DFT results

* AgAsLi₂Te₄ [I4̄2m]: AM05 (remark: doubtful: the gap is so narrow that the bands may be crossed or inverted) computed energy band gap 0.11 eV
* Pb₃Se₄Sn [I4/mmm], (100) face, film thickness 15.2 Å: r2SCAN+rVV10 valence band maximum below the vacuum level 4.15 eV
* MgCdI4 [P2/m], sheet, 1 layer: HSE06+D3 computed Eg^dir 3.540 eV
* Al₄As₄KO₂Rb₃ [P1]: HSE volume per atom 24.1 Å³/atom
* F₁₂Li₄NbSn [C2/m]: r²SCAN calculated density 4.070 g/cm^3, mean nearest-neighbor separation 1.987 Å, lattice parameter a 10.38 Å, lattice parameter b 8.498 Å, c-axis lattice parameter 4.901 Å, angle between the a and c axes of the conventional cell 118.1 deg
* CuLaO₃ [Pbcm], (010) face, film thickness 12.6 Å: SevenNet-0 (machine-learned potential) surface energy γ 0.82 J/m2
* Ag₅Pd₇ [Pmm2], Li_Pd defect (site 1 of 5), 1 in every 21 substituted: HSE substitutional energy -0.96 eV
* Mg₂RhZr [I4/mmm]: HSE computed energy band gap 0.00 eV